Simulation summary

PBEsol ΔSCF on r²SCAN+rVV10 geometries predicts that a surface Zn atom (bonded to 3 O, and to S of the adsorbate; 1.3 Å below the adsorbate-free surface's top heavy atom) beside intact adsorbed EtSH on hydroxyl-covered wurtzite-type ZnO(0001) bearing 5.6 bridge-bonded OH groups per square nanometer (at a coverage of 0.92/nm²) (remark: its lab check passed, but had no case like this; the slab has an unscreened polarization field; the slab's own field lowers the top's lines by roughly 0.2 eV against the substrate's; its calibration, in a metal, may not carry over; at best metastable, as a reacted form is lower; a bond of the surface opens) has a core-level Zn 2p3/2 binding energy (from the vacuum level of the adsorbate-free surface, calibrated to one measured line) of 1024.46 eV.
PBEsol ΔSCF on r²SCAN+rVV10 geometries gives a Zn atom (in C2H5Zn; bonded to C, and to 4 Cu of the surface) of the adsorbed product of the step ZnEt2 → ZnEt* + Et* on clean Cu(100) (at a coverage of 0.99/nm²) (remark: its lab check passed, but had no case like this; its calibration, in a metal, may not carry over; the product may have lower forms) a core-level Zn 2p3/2 binding energy (from the Fermi level, calibrated to one measured line) of 1021.15 eV.